Calculated properties

- WMoO6 (C2/m, No. 12): MACE-MPA-0 (machine-learned potential) (remark: doubtful) polycrystalline transverse sound velocity 4.500 km/s, Debye temperature from elastic wave velocities 613.6 K
- WRe (Cmmm, No. 65): DFT-PBE polycrystalline transverse sound velocity 2.660 km/s, Debye temperature from elastic wave velocities 355.0 K; vs experiment: W0.50Re0.50 (alloy, D8b (sigma), P42/mnm): Debye temperature = 327 K (calorimetric, low-temperature limit)
- InAlPAs (Pmm2): DFT-PBE polycrystalline transverse sound velocity 2.902 km/s, Debye temperature from elastic wave velocities 329.8 K
- cubic indium nitride: DFT-PBE polycrystalline transverse sound velocity 2.804 km/s, Debye temperature from elastic wave velocities 369.7 K; vs experiment: InN (wurtzite, P63mc): Debye temperature = 660 K (calorimetric, calorimetry)
- Ga2AlSb3 (C2221, No. 20): DFT-PBEsol polycrystalline transverse sound velocity 2.443 km/s, Debye temperature from elastic wave velocities 263.8 K
- Hg2SSe (R-3m, No. 166): WC polycrystalline transverse sound velocity 1.641 km/s, Debye temperature from elastic wave velocities 197.6 K
- Hf3ZrO8 (P-1, No. 2): SevenNet-l3i5 (machine-learned potential) polycrystalline transverse sound velocity 2.109 km/s, Debye temperature from elastic wave velocities 315.4 K
- CoCu (Imma): MEAM (force field) polycrystalline transverse sound velocity 2.846 km/s, Debye temperature from elastic wave velocities 419.0 K
- Ge3C (R3m, No. 160): DFT-PBE polycrystalline transverse sound velocity 3.154 km/s, Debye temperature from elastic wave velocities 396.6 K
- Al2PAs (R3m, No. 160): DFT-PBEsol polycrystalline transverse sound velocity 3.720 km/s, Debye temperature from elastic wave velocities 442.6 K
- rutile nickel fluoride (P42/mnm, No. 136): DFT (r2SCAN) polycrystalline transverse sound velocity 2.967 km/s, Debye temperature from elastic wave velocities 446.6 K; vs experiment: transverse speed of sound = 3.088 km/s (rutile, 300 K, isotropic Hill average from single-crystal elastic constants, ultrasonic pulse), Debye temperature = 461.9 K (rutile, 300 K, from elastic constants, from Hill average sound velocities at room temperature, ultrasonic pulse)
- GaAlP2 (P-4m2, No. 115): DFT-PBEsol polycrystalline transverse sound velocity 3.893 km/s, Debye temperature from elastic wave velocities 472.2 K
- aluminum: DFT (r2SCAN) polycrystalline transverse sound velocity 4.001 km/s, Debye temperature from elastic wave velocities 528.2 K; vs experiment: transverse speed of sound = 3.04 km/s (298 K), Debye temperature = 428 K (fcc)
- R8 silicon: PET-OMat-S (machine-learned potential) polycrystalline transverse sound velocity 4.643 km/s, Debye temperature from elastic wave velocities 580.4 K; vs experiment: Si (Fd-3m): transverse speed of sound = 5.84 km/s (approximate), Debye temperature = 630 K
- hafnium germanate (Pmmm, No. 47): DFT-PBE polycrystalline transverse sound velocity 3.650 km/s, Debye temperature from elastic wave velocities 538.1 K
- wurtzite boron phosphide: DFT (LDA) polycrystalline transverse sound velocity 7.434 km/s, Debye temperature from elastic wave velocities 1081 K; vs experiment: BP (adamantine, F-43m): Debye temperature = 975 K (single crystal)